First-principles data

When a neutral Ag interstitial in AgSn2InTe4 (P2/m) (32-atom cell) is calculated with rev-vdW-DF2, the average DOS within approximately ±0.4 eV of the Fermi level is 0.373 states/eV per atom.
When the (11-20) As₂Li₄Sr surface (R-3m, #166) (8.7 Å thick) is calculated with PBEsol, the calculated lowest direct bandgap is 1.077 eV.
When the (1 1 0) AlFeRuTa surface (F-43m, #216) (4.2 Å thick) is calculated with HSE06, the largest atomic spin magnetic moment is 2.670 μ_B.
We ran PET-OMat-S (machine-learned potential) on YZnZr₂ (P4mm, #99) and found that its volume per atom is 23.0 A^3/atom.
We ran r2SCAN on Br₆Cs₂V (Fm-3m, #225) (remark: doubtful: the run may have ended in a false, metastable or unconverged electronic or spin state) and found that its average DOS within approximately ±0.4 eV of the Fermi level is 0.468 states/eV per atom, its electron spin polarization in an energy window around EF is 97.39 % and its largest atomic spin magnetic moment is 1.198 μ_B.
When a neutral missing B atom in B₄Ir₅Sc₂ (Fmmm, #69) (33-atom supercell) is calculated with r2SCAN, the average displacement of first-nearest-neighbor atoms away from the defect site is -0.009 Å and the greatest distance moved by any host atom is 0.150 Å.
We ran BLYP on a neutral Sn interstitial in Pb4Sn2S3Te3 (P3m1) (48-atom cell, from the pure elements) (remark: doubtful: it includes the strain energy of another functional's geometry) and found that its formation enthalpy is 3.21 eV.
When Ca on the Mg site in ordered Mg₀.₅Zn₀.₅La₂ (P4/mmm, #123) (1/4 substitution) is calculated with r2SCAN+D3(BJ)+SOC, the substitution energy E_sub is 0.61 eV.
We ran HSE06 on a (100) slab of Al₂Au₂Sr (~9 Å thick, indexed on the ordered crystal's axes) and found that its calculated band gap is 0.00 eV.
We ran LDA on the (010) surface of TiCoSi (P21/m) (7.3 Å film) and found that its work function is 4.72 eV.
We ran PBEsol on the (0 1 0) BrCaI₂K surface (P2₁/m, #11) (6.9 Å thick) and found that its calculated lowest direct bandgap is 3.555 eV.
We ran r2SCAN on HfIr₆Sc₄Ti₃ (Cm, #8) and found that its density is 10.96 g/cm^3, its mean nearest-neighbor separation is 2.681 Å, its unit-cell edge length a is 15.06 Å, its length of lattice vector b is 4.416 Å, its unit cell dimension c is 7.649 Å and its β angle of the conventional unit cell is 99.76 °.
When Ca₃GeNi₇Si (R3m, #160) is calculated with r2SCAN, the bulk modulus is 106 GPa.
We ran r2SCAN on Au₂SbSr₂ (P4/mbm, #127) and found that its average DOS within approximately ±0.4 eV of the Fermi level is 0.401 states/eV per atom.
We ran r2SCAN+D3(BJ) on a sheet of Sn4TeS7 (P3m1) (1 layer) (remark: doubtful) and found that its E_vac − E_VBM is 6.54 eV.
When nickel orthogermanate (Fd-3m, #227) is calculated with HSE06, the calculated largest gap near EF is 3.720 eV, the calculated energy separation between the highest filled and lowest empty states is 3.720 eV and the largest atomic spin magnetic moment is 1.738 μ_B. Experiment gives it an ordered moment of 2.2 μB (spinel, for Ni, neutron diffraction).
When the (10-10) Co₂Nb surface (P6₃/mmc, #194) (12.2 Å thick) is calculated with PET-OMat-S (machine-learned potential), the surface energy is 2.49 J m⁻².
We ran PBEsol on Al₂CoHf (Cmcm, #63) and found that its volume per atom is 15.1 A^3/atom.
We ran HISS on the (0 1 0) Ca₂HfO₆Pb surface (P2₁/c, #14) (5.8 Å thick) and found that its E_vac − E_VBM is 7.05 eV.
When Mo substituting for Fe in L12 FePd3 (Pm-3m) (1 in 8) is calculated with MS-PBEl, the average DOS within approximately ±0.4 eV of the Fermi level is 0.811 states/eV per atom, the electron spin polarization in an energy window around EF is -38.41 % and the largest atomic spin magnetic moment is 3.538 μ_B.
We ran r2SCAN+D3(BJ) on a neutral missing Al atom (next to 1 N) in Al₂In₃NP₄ (Cm, #8) (30 atoms per supercell, pure elements as reference) (remark: doubtful: it includes the strain energy of another functional's geometry) and found that its formation enthalpy is 4.14 eV.
When Na on the Ge site in chalcopyrite zinc germanium diarsenide (I-42d, #122) (with 12.5% sodium) is calculated with PBEsol+D3(BJ), the calculated energy separation between the highest filled and lowest empty states is 0.000 eV.
When the (11-20) CHf₃N₂Zr surface (R3m, #160) (8.0 Å thick) is calculated with r2SCAN, the surface energy is 2.61 J m⁻².
We ran HSE06 on LaY2Lu3N6 (C2/m) and found that its calculated band gap is 1.01 eV.
We ran r2SCAN on Al on the Mo site in Cr3Si-type Mo₃Sn (1/24 substitution) and found that its unit-cell edge length a is 5.095 Å, its ⟨dNN⟩ (dopant site, 14-fold coordination) is 2.963 Å and its ΔV_atom/V_atom is 0.055 %.
When a neutral Y vacancy in LaYBiTe (R3m) (52-atom cell, from the pure elements) is calculated with PBEsol, the formation enthalpy is 2.13 eV.
We ran vdW-DF3-opt1 on LaPdAg2In4 (R-3m) (remark: doubtful: it includes the strain energy of another functional's geometry) and found that its ΔHf is -0.32 eV per atom.
When a neutral missing Se atom (next to 2 Cd and 2 Hg) in Cd₃HgSe₂Te₂ (Amm2, #38) (32 atoms per supercell, pure elements as reference) is calculated with SevenNet-0 (machine-learned potential) (remark: doubtful), the formation enthalpy is 1.51 eV.
When the (100) surface of Fe2PtNi (I-4m2) (5.5 Å film) is calculated with HSE06, the work function is 4.34 eV.
When a neutral H interstitial in F₆LiRu (P312, #149) (24-atom supercell) is calculated with LDA, the cell spin magnetic moment is 8 μ_B and the largest atomic spin magnetic moment is 1.865 μ_B.
We ran optB88-vdW on W on the Sn site in paolovite (Pd₂Sn) (1/8 substitution) (remark: doubtful: it includes the strain energy of another functional's geometry) and found that its substitution energy E_sub is 2.63 eV.
We ran r2SCAN on the (1 1 0) LiMgPtSb surface (F-43m, #216) (6.9 Å thick) and found that its work function is 2.39 eV.